First-principles data

crystal, system, theory, Al-Cl distance (bond that the reaction forms) [Å], Al-Cl Mayer bond order (bond that the reaction forms)
reactant complex of the gas-phase ligand exchange WO2Cl2 + Al(N(CH3)2)3 → WO2(N(CH3)2)Cl + Al(N(CH3)2)2Cl, singlet, ωB97X-D3(BJ), 4.64, 0.00
an intermediate of the gas-phase ligand exchange VCl4 + AlH(CH3)2 → VHCl3 + Al(CH3)2Cl, "doublet, with both the old and the new bonds", ωB97X-D3(BJ), 2.22, 0.71
pre-reaction complex of the gas-phase ligand exchange SnHCl + AlH3 → SnH2 + AlH2Cl, singlet, ωB97X-D3(BJ), 3.73, 0.03